First-principles data

We ran optB88-vdW on yttrium zinc germanide (Y2ZnGe3) [P-6m2] and found that its electronic density of states near the Fermi level (within about 0.2 eV) is 0.279 states/eV per atom.
We ran WC on ordered Ti1.5Zr1.5Au [R32] and found that its electronic density of states near the Fermi level (within about 0.2 eV) is 1.034 states/eV per atom.
We ran HSE12s on LaRu2Si2N [I4/mmm] and found that its electronic density of states near the Fermi level (within about 0.2 eV) is 0.136 states/eV per atom, its G_Hill is 72.30 GPa, its polycrystalline Young's modulus (Hill) is 193.0 GPa, its elastic stiffness c11 is 282.0 GPa, its elastic stiffness c12 is 130.2 GPa and its elastic stiffness c13 is 162.5 GPa.
We ran r2SCAN on intermetallic Ta5Pd [Cmmm] and found that its electronic density of states near the Fermi level (within about 0.2 eV) is 0.832 states/eV per atom.
When Sc4As3S [Cmmm] (+2% biaxial strain in the (001) plane) is calculated with r2SCAN, the electronic density of states near the Fermi level (within about 0.2 eV) is 0.242 states/eV per atom, the strain-induced change in total energy is 9.535 meV per atom and the direction-averaged in-plane stress σip (positive for tension) is 3.702 GPa.
When titanium niobium phosphide (TiNbP2) [R3m] is calculated with SCAN, the electronic density of states near the Fermi level (within about 0.2 eV) is 0.614 states/eV per atom and the average vF is 3.689 10⁵ m/s.
We ran PBEsol on cadmium zinc lead arsenide (CdZnPb2As4) [I-4] (on the lattice of CdZnPb2Sb4) and found that its electronic density of states near the Fermi level (within about 0.2 eV) is 0.165 states/eV per atom.
When intermetallic ScNb2Mn3 [P4/mmm] (at 8 GPa) is calculated with SCAN (remark: doubtful: the cells may be in different spin or electronic states, so their differences needn't come from the stated change), the electronic density of states near the Fermi level (within about 0.2 eV) is 0.760 states/eV per atom, the degree of spin polarisation around EF is -66.72 % and the maximum site-projected spin moment is 0.941 μB.
We ran HSE03 on intermetallic KSrPdAg [Amm2] and found that its electronic density of states near the Fermi level (within about 0.2 eV) is 0.265 states/eV per atom and its average vF is 4.362 10⁵ m/s.
We ran HSE06 on iridium gallium germanide (Ir4Ga3Ge) [P4/mmm] (on the lattice of Co4Ga3Ge) and found that its electronic density of states near the Fermi level (within about 0.2 eV) is 0.416 states/eV per atom.
We ran HSE06 on rock-salt ZrC (+2% uniaxial strain along [111]) and found that its electronic density of states near the Fermi level (within about 0.2 eV) is 0.105 states/eV per atom, its strain-induced change in total energy is 6.936 meV per atom and its uniaxial stress σ (positive in tension) is 8.528 GPa.
When intermetallic Zn5Cu4 [I4/mmm] is calculated with r2SCAN, the electronic density of states near the Fermi level (within about 0.2 eV) is 0.204 states/eV per atom.